{"compound": "alpha-quartz SiO₂", "space_group": "#154", "system": "Sb dopant on a Si site (Sb_Si), charge 0, spin 1/2, about C1 symmetry, nucleus: O with 1 Si at 1.63 Å and 1 Sb at 1.99 Å, 1.99 Å from the atom with the most spin", "method": "DD-PBE0 on HSE06 geometries", "isotropic hyperfine parameter a for ¹⁷O [MHz]": -101, "¹⁷O anisotropic HFCC A_aniso (A∥ = A_iso + 2A_aniso) [MHz]": -44.3, "spin density integrated over the atom's Voronoi cell [electrons]": 0.246}
{"compound": "monoclinic HfO2", "space_group": "P21/c", "system": "vacancy of Hf next to a vacancy of O, charge -1, spin 1/2, on the O site with 3 Hf at a mean 2.08 Å, about C1 symmetry, nucleus: O with 4 Hf at 2.14 to 2.26 Å, 2.74 Å from the atom with the most spin", "method": "HSE06", "remark": "this charge is never the stable one", "isotropic hyperfine parameter a for ¹⁷O [MHz]": -5.80, "¹⁷O anisotropic HFCC A_aniso (A∥ = A_iso + 2A_aniso) [MHz]": -3.51, "oxygen-17 quadrupole coupling constant (QCC) [MHz]": -0.77, "quadrupolar asymmetry parameter η_Q": 0.58, "spin density integrated over the atom's Voronoi cell [electrons]": 0.018, "spin-up minus spin-down s occupation in the atom's PAW sphere [electrons]": 0.001}